Simulation summary

The reaction SnCl4 → SnCl3* + Cl* on a-Al2O3 with a surface OH coverage of 7.2 per nm² (surface cell area 1.11 nm²) was studied in r2SCAN+rVV10 (remark: one patch of a glass that a learned potential made; other bonds change too; the slab has a lower form), where its dTS(Sn–O) of the bond formed in the reaction equals 2.39 Å, its dTS(Cl–Al) of the bond formed in the reaction equals 2.16 Å, its Sn–Cl separation at the saddle point for the bond that breaks equals 3.52 Å and its lower bound on the magnitude of the imaginary vibrational frequency at the transition state equals 45 cm-1.
The reaction SnCl4 → SnCl3* + Cl* on amorphous HfO2 with 6.7 OH per nm² (1.19 nm² cell) was studied in r2SCAN+rVV10 (remark: one patch of a glass that a learned potential made), where its dTS(Sn–O) of the bond formed in the reaction equals 2.02 Å, its dTS(Cl–Hf) of the bond formed in the reaction equals 2.76 Å, its Sn–Cl separation at the saddle point for the bond that breaks equals 3.56 Å and its lower bound on the magnitude of the imaginary vibrational frequency at the transition state equals 63 cm-1.